Crystal	System	Functional	Remark	Result
ZrO2(-111) (monoclinic, clean surface)	ordered monolayer of the phosphonic acid C10H6F17O3P (R-PO(OH)2 → RPO3H* + H*, R = 1H,1H,2H,2H-perfluorodecyl, H* on a surface anion)	rev-vdW-DF2	not checked against measurements; a small difference, which magnifies errors; at one density or more, protons moved, so the layer isn't quite the equation's product	incremental reaction energy per added molecule (2.25 → 3.38 nm⁻², negative if exothermic) -2.5 eV
pristine (100) face of TiN	ordered monolayer of the amine C12H27N (R-NH2 → RNH2*, R = dodecyl)	BEEF-vdW on rev-vdW-DF2 geometries	not checked against measurements; a small difference, which magnifies errors	incremental reaction energy per added molecule (3.20 → 3.74 nm⁻², negative if exothermic) 0.9 eV; incremental reaction energy per added molecule (3.74 → 4.48 nm⁻², negative if exothermic) -3.0 eV
clean α-Al2O3(0001) surface	ordered monolayer of the alcohol C8H18O (R-OH → RO* + H*, R = octyl, H* on a surface anion)	r²SCAN+rVV10 on rev-vdW-DF2 geometries	not checked against measurements; a small difference, which magnifies errors; at one density or more, protons moved, so the layer isn't quite the equation's product; at one density or more, a surface atom has sunk, which raises the work function, and another form may be as low	incremental reaction energy per added molecule (2.56 → 3.41 nm⁻², negative if exothermic) -2.6 eV; incremental reaction energy per added molecule (3.41 → 5.11 nm⁻², negative if exothermic) -2.0 eV
amorphous HfO2 surface with an OH density of 6.7 nm⁻²	inhibitor layer of iodoethane (bound by EtI → C2H5* + I*), in-plane cell area 1.19 nm²	r²SCAN+rVV10	this method missed its lab check on layers' densities and losses; one patch of a glass that a learned potential made	differential adsorption reaction energy per molecule, 0 → 0.8 molecules/nm² (negative = exothermic) -1.44 eV; differential adsorption reaction energy per molecule, 0.8 → 1.7 molecules/nm² (negative = exothermic) -1.23 eV; differential adsorption reaction energy per molecule, 1.7 → 2.5 molecules/nm² (negative = exothermic) -0.17 eV
bare tungsten(110)	inhibitor layer of benzotriazole (bound by benzotriazole → C6H5N3*), in-plane cell area 1.48 nm²	rev-vdW-DF2//r²SCAN+rVV10	r2SCAN+rVV10 missed its lab check on layers' densities and losses; sensitive to the site	differential adsorption reaction energy per molecule, 0 → 0.7 molecules/nm² (negative = exothermic) -5.50 eV; differential adsorption reaction energy per molecule, 0.7 → 1.3 molecules/nm² (negative = exothermic) -5.67 eV; differential adsorption reaction energy per molecule, 1.3 → 2 molecules/nm² (negative = exothermic) -4.48 eV; differential adsorption reaction energy per molecule, 2 → 2.7 molecules/nm² (negative = exothermic) -2.45 eV
(111) face of bare copper	ordered monolayer of the phosphonic acid C4H11O3P (R-PO(OH)2 → RPO3H* + ½ H2, R = butyl)	optB88-vdW on rev-vdW-DF2 geometries	not checked against measurements; a small difference, which magnifies errors	incremental reaction energy per added molecule (3.64 → 4.55 nm⁻², negative if exothermic) -2.2 eV; incremental reaction energy per added molecule (4.55 → 5.21 nm⁻², negative if exothermic) -1.4 eV
(0001) face of bare ruthenium	ordered monolayer of the carboxylic acid C12H24O2 (R-COOH → RCOO* + ½ H2, R = undecyl)	optB88-vdW on rev-vdW-DF2 geometries	not checked against measurements; a small difference, which magnifies errors	incremental reaction energy per added molecule (3.97 → 4.54 nm⁻², negative if exothermic) -3.6 eV; incremental reaction energy per added molecule (4.54 → 5.29 nm⁻², negative if exothermic) -1.8 eV
model SiOCH: methylated a-SiO2, 2.8 Si-CH3 nm⁻², 1.4 OH nm⁻²	inhibitor layer of HCOOH (bound by HCOOH + OH* → CHO2* + H2O), in-plane cell area 1.45 nm²	r²SCAN+rVV10	this method missed its lab check on layers' densities and losses; one patch of a glass that a learned potential made; the slab may have a lower form	differential adsorption reaction energy per molecule, 0 → 0.7 molecules/nm² (negative = exothermic) 0.07 eV
bare Co(0001)	ordered monolayer of the alcohol C8H18O (R-OH → RO* + ½ H2, R = octyl)	r²SCAN+rVV10 on rev-vdW-DF2 geometries	not checked against measurements; a small difference, which magnifies errors	incremental reaction energy per added molecule (3.81 → 4.76 nm⁻², negative if exothermic) -0.6 eV; incremental reaction energy per added molecule (4.76 → 5.44 nm⁻², negative if exothermic) -0.5 eV
bare molybdenum(110)	inhibitor layer of pinacolborane (bound by HBpin → BC6H12O2* + ½ H2), in-plane cell area 1.54 nm²	optB88-vdW//r²SCAN+rVV10	r2SCAN+rVV10 missed its lab check on layers' densities and losses; this form may be reached only by further steps	differential adsorption reaction energy per molecule, 0 → 0.7 molecules/nm² (negative = exothermic) -1.80 eV; differential adsorption reaction energy per molecule, 0.7 → 1.3 molecules/nm² (negative = exothermic) -1.89 eV; differential adsorption reaction energy per molecule, 1.3 → 2 molecules/nm² (negative = exothermic) -1.71 eV; differential adsorption reaction energy per molecule, 2 → 2.6 molecules/nm² (negative = exothermic) -1.91 eV
bare wurtzite ZnO(10-10)	ordered monolayer of the phosphonic acid C8H19O3P (R-PO(OH)2 → RPO3H* + H*, R = octyl, H* on a surface anion)	BEEF-vdW on rev-vdW-DF2 geometries	not checked against measurements; a small difference, which magnifies errors; at one density or more, protons moved, so the layer isn't quite the equation's product	incremental reaction energy per added molecule (2.39 → 2.98 nm⁻², negative if exothermic) -3.5 eV
clean TiO2 anatase (101)	ordered monolayer of the alcohol C18H38O (R-OH → RO* + H*, R = octadecyl, H* on a surface anion)	BEEF-vdW on rev-vdW-DF2 geometries	not checked against measurements; a small difference, which magnifies errors; at one density or more, protons moved, so the layer isn't quite the equation's product	incremental reaction energy per added molecule (2.58 → 3.45 nm⁻², negative if exothermic) -2.5 eV; incremental reaction energy per added molecule (3.45 → 5.17 nm⁻², negative if exothermic) -1.2 eV
amorphous MoO3 with 4.1 OH per nm² (a model of molybdenum's native oxide)	inhibitor layer of pyridine (bound by pyridine → C5H4N* + H*), 1.46 nm² cell	optB88-vdW//r²SCAN+rVV10	r2SCAN+rVV10 missed its lab check on layers' densities and losses; its electronic state is in doubt; not fully relaxed; one more molecule would fit; one patch of a glass that a learned potential made; sensitive to the site; some protons have moved; this layer may not form	differential adsorption reaction energy per molecule, 1.4 → 2 molecules/nm² (negative = exothermic) -0.65 eV; differential adsorption reaction energy per molecule, 2 → 2.7 molecules/nm² (negative = exothermic) -0.34 eV
amorphous Si3N4 with 4.3 NH2 and 4.3 NH per nm²	inhibitor layer of ethanethiol (bound by EtSH + NH2* → C2H5S* + NH3), 1.16 nm² cell	optB88-vdW//r²SCAN+rVV10	r2SCAN+rVV10 missed its lab check on layers' densities and losses; one patch of a glass that a learned potential made; the slab has a lower form; this layer may not form	differential adsorption reaction energy per molecule, 0 → 0.9 molecules/nm² (negative = exothermic) -0.40 eV; differential adsorption reaction energy per molecule, 0.9 → 1.7 molecules/nm² (negative = exothermic) -0.26 eV; differential adsorption reaction energy per molecule, 1.7 → 2.6 molecules/nm² (negative = exothermic) -0.25 eV; differential adsorption reaction energy per molecule, 2.6 → 3.4 molecules/nm² (negative = exothermic) -0.20 eV; differential adsorption reaction energy per molecule, 3.4 → 4.3 molecules/nm² (negative = exothermic) 0.43 eV
(111) face of bare iridium	ordered monolayer of the carboxylic acid C19H38O2 (R-COOH → RCOO* + ½ H2, R = octadecyl)	BEEF-vdW on rev-vdW-DF2 geometries	not checked against measurements; a thicker slab probably binds a little more strongly; a small difference, which magnifies errors	incremental reaction energy per added molecule (3.93 → 4.49 nm⁻², negative if exothermic) -1.1 eV; incremental reaction energy per added molecule (4.49 → 5.24 nm⁻², negative if exothermic) -1.3 eV
wurtzite CoO(0001) with 5.7 bridging OH per nm² (a model of cobalt's native oxide)	inhibitor layer of butanethiol (bound by BuSH + OH* → C4H9S* + H2O), 1.40 nm² cell	rev-vdW-DF2//r²SCAN+rVV10	r2SCAN+rVV10 missed its lab check on layers' densities and losses; this method nearly closes the oxide's gap	differential adsorption reaction energy per molecule, 0 → 0.7 molecules/nm² (negative = exothermic) -0.94 eV; differential adsorption reaction energy per molecule, 0.7 → 1.4 molecules/nm² (negative = exothermic) -0.93 eV; differential adsorption reaction energy per molecule, 1.4 → 2.1 molecules/nm² (negative = exothermic) -0.96 eV; differential adsorption reaction energy per molecule, 2.1 → 2.8 molecules/nm² (negative = exothermic) -0.92 eV; differential adsorption reaction energy per molecule, 2.8 → 3.6 molecules/nm² (negative = exothermic) -0.42 eV; differential adsorption reaction energy per molecule, 3.6 → 4.3 molecules/nm² (negative = exothermic) -1.04 eV
bare Ag(111)	ordered monolayer of the thiol C6H6S (R-SH → RS* + ½ H2, R = phenyl)	r²SCAN+rVV10 on rev-vdW-DF2 geometries	not checked against measurements; without the metal adatoms that real thiolates bind; a small difference, which magnifies errors	incremental reaction energy per added molecule (3.47 → 3.97 nm⁻², negative if exothermic) -1.1 eV; incremental reaction energy per added molecule (3.97 → 4.63 nm⁻², negative if exothermic) -1.2 eV
WO3(001) (monoclinic, clean surface)	ordered monolayer of the phosphonic acid C12H11O3P (R-PO(OH)2 → RPO3H* + H*, R = biphenyl-4-yl, H* on a surface anion)	BEEF-vdW on rev-vdW-DF2 geometries	not checked against measurements; a small difference, which magnifies errors; at one density or more, protons moved, so the layer isn't quite the equation's product	incremental reaction energy per added molecule (1.84 → 3.69 nm⁻², negative if exothermic) -1.8 eV
pristine (111) face of Cu2O	ordered monolayer of the carboxylic acid C7H6O2 (R-COOH → RCOO* + H*, R = phenyl, H* on a surface anion)	rev-vdW-DF2	not checked against measurements; a non-stoichiometric surface may be more stable; a small difference, which magnifies errors; at one density or more, not every molecule is bonded to the surface; at one density or more, protons moved, so the layer isn't quite the equation's product; at one density or more, includes a rearrangement of the surface	incremental reaction energy per added molecule (3.23 → 4.84 nm⁻², negative if exothermic) -1.1 eV